r2SCAN+rVV10 predicts that trigonal Ag₂Mg₅Cd₃I₁₈ in P321 (anion: I) has a reaction energy for hydrolysis to HI of -0.14 eV per H₂O.